First-principles data

At the r²SCAN level, a gallium vacancy near the interface of SiO2 with the (1-100) surface of GaN (1.5 Å into the GaN from interface 2, at a site bonded to 4 N, Fermi level at the VBM of GaN, against α-Ga) (remark: one site in one model; the defect moves or rebonds away from this site; not checked against measurements) shows a formation energy of the +3 charge state of 6.89 eV, a formation energy of the +2 charge state of 7.08 eV and a formation energy of the +1 charge state of 7.15 eV. According to ωB97M-V//r2SCAN+rVV10, the reaction O-H* + Ti(NMe2)4 → O-Ti(NMe2)3* + HNMe2 (first ligand exchange) on AlN(10-10) fully covered by OH on the top Al sites and H on the top N sites, one per site (surface supercell of 0.93 nm²) (remark: not checked against measurements) has an adsorption energy before reaction (negative if bound) of -1.05 eV.